Computed values

1. Ba3 O8 Sb2 [R-3m]: DFT-LDA volume 16.6 Å³/atom